When In4SeS (R-3m) (2 + 2 superlattice) is calculated with r2SCAN, the near-Fermi-level density of states (DOS, window half-width ≈ 0.4 eV) is 0.305 states/eV per atom.